Calculated properties

formula; symmetry; case; method; D(E) averaged from about 0.4 eV below to about 0.4 eV above EF [states/eV per atom]
SnAlNi; #216; neutral tin antisite on the nickel site (Sn_Ni), 24-atom host supercell; SCAN+rVV10; 0.261
zirconium tritelluride; #11; -; DFT (LDA); 0.329
Nb₄Sr₃O₁₂; #204; neutral niobium vacancy (V_Nb), 38-atom host supercell; optB88-vdW; 0.281
Sn₂Nb₂S₇Se; #156; -; r2SCAN+D3(BJ); 0.326